adsorbed HfF reacting with adsorbed H to give adsorbed Hf and adsorbed HF on Si-terminated HfSi(210) (axes b < c < a) / RPBE//rev-vdW-DF2 (remark: a lower minimum lies just before the saddle) / activation energy E<sub>a</sub> (reference: reactants adsorbed separately) 2.62 eV
conversion of adsorbed CH<sub>3</sub>C(O)O and adsorbed oxygen into adsorbed CH<sub>2</sub>C(O)O and adsorbed OH on Ir(100) / optB88-vdW//rev-vdW-DF2 (remark: the same calculation in rev-vdW-DF2 missed its lab check; the barrier may be too low, as DFT didn't follow the whole path; a lower minimum lies just before the saddle) / activation energy E<sub>a</sub> (reference: reactants adsorbed separately) 1.24 eV
step CH<sub>3</sub>OH* + F* → CH<sub>3</sub>O* + HF* on Mo(321) with a preadsorbed F coverage of 10.8 nm⁻², A = 1.11 nm² / optB88-vdW//rev-vdW-DF2 (remark: the same calculation in rev-vdW-DF2 missed its lab check on clean surfaces' barriers) / activation energy E<sub>a</sub> (reference: reactants adsorbed separately) 0.32 eV / reverse barrier referenced to the products adsorbed separately 0.45 eV
Langmuir–Hinshelwood reaction of Ta(CH<sub>3</sub>O)<sub>4</sub>N* with H* yielding Ta(CH<sub>3</sub>O)<sub>3</sub>N* and CH<sub>3</sub>OH* on N-terminated epsilon-TaN(10-11) / RPBE//rev-vdW-DF2 (remark: the saddle is only one stage's, and another may be higher; a lower path, on which other bonds change too, may exist; a much lower path may exist; DFT didn't follow the whole path) / activation energy E<sub>a</sub> (reference: reactants adsorbed separately) 1.90 eV
reaction Sc(Me-amd)Cp2* + H* → ScCp2* + HMe-amd* on Al/Sc-terminated Al3Sc(111) precovered with 6.9 H per nm², 2.03 nm² cell, HMe-amd: N,N'-dimethylacetamidine, Me-amd: N,N'-dimethylacetamidinate / RPBE//rev-vdW-DF2 (remark: the layer rearranges into a higher form than its reference, and a lower one may exist; the search may have missed a lower arrangement of the layer; only an estimate, as no saddle converged) / activation energy E<sub>a</sub> (reference: reactants adsorbed separately) 2.43 eV
the reaction Ru(CH3)Cp(CO)2* + O* → Ru(cyclo[CCHCHCHCH])(CH3)(CO)2* + OH* on Ru(0001) precovered with 10.1 O per nm², 1.59 nm² cell / RPBE//rev-vdW-DF2 / activation energy E<sub>a</sub> (reference: reactants adsorbed separately) 0.28 eV
reaction Rh(EtCp)(chd)* + O* → Rh(cyclo[CH2CHCHCHCHCH])(EtCp)* + OH* on Rh(111) precovered with 7.6 O per nm², 1.57 nm² cell, chd: 1,3-cyclohexadiene / r2SCAN+rVV10//rev-vdW-DF2 (remark: the same calculation in rev-vdW-DF2 missed its lab check on clean surfaces' barriers; the energy of spin polarization is rev-vdW-DF2's; the layer rearranges into a lower form than its reference; includes a transfer of charge that depends on the cell, and is probably overstated; the layer has a lower arrangement that the search missed; the search may have missed a lower arrangement of the layer; the slab's lower magnetic state isn't used) / activation energy E<sub>a</sub> (reference: reactants adsorbed separately) 0.66 eV
reaction TiF<sub>4</sub>* + SiCl<sub>3</sub>* → TiF<sub>3</sub>* + SiCl<sub>3</sub>F* on Si/Ti-terminated C54-TiSi<sub>2</sub>(131) (axes a < b < c) / RPBE//rev-vdW-DF2 (remark: further bonds break past the saddle) / activation energy E<sub>a</sub> (reference: reactants adsorbed separately) 1.40 eV
the reaction Ni(tmeda)(CH3)Cl* + H* → Ni(tmeda)Cl* + CH4* on Ni(111), tmeda: tetramethylethylenediamine / rev-vdW-DF2 (remark: this method missed its lab check; only an estimate, as no saddle converged; further bonds break past the saddle) / activation energy E<sub>a</sub> (reference: reactants adsorbed separately) 0.63 eV
AlCl* + H* -> Al* + HCl* on RuAl(110) (Al/Ru termination) / RPBE//rev-vdW-DF2 (remark: the path's real top is probably higher; only an estimate, as no saddle converged; the top lies below the separated reactants or products) / activation energy E<sub>a</sub> (reference: reactants adsorbed separately) 2.18 eV
reaction H2* + I* → HI* + H* on Al-terminated Al3Ta(110) precovered with 6.5 I per nm², A = 1.4 nm² / r2SCAN+rVV10//rev-vdW-DF2 (remark: the same calculation in rev-vdW-DF2 missed its lab check on clean surfaces' barriers; the layer rearranges into a higher form than its reference, and a lower one may exist; an adsorbed state may be short-lived; the layer has a lower arrangement that the search missed; only an estimate, as no saddle converged) / activation energy E<sub>a</sub> (reference: reactants adsorbed separately) 1.20 eV
HI* + O* → OH* + I* on the Mo/Si-terminated (110) surface of tetragonal MoSi<sub>2</sub> / rev-vdW-DF2 (remark: this method missed its lab check; the top lies below the separated reactants or products) / activation energy E<sub>a</sub> (reference: reactants adsorbed separately) -0.04 eV
NH<sub>2</sub>* + O* → NH* + OH* over Al/Cu-terminated η2-CuAl(001), axes labelled so that b < c < a / RPBE//rev-vdW-DF2 / activation energy E<sub>a</sub> (reference: reactants adsorbed separately) 1.14 eV
the reaction Al(N(CH3)2)3* + ZrBr4* → Al(N(CH3)2)3Br* + ZrBr3* on Al-terminated D023-ZrAl3(110) / r2SCAN+rVV10//rev-vdW-DF2 (remark: the same calculation in rev-vdW-DF2 missed its lab check) / activation energy E<sub>a</sub> (reference: reactants adsorbed separately) 1.44 eV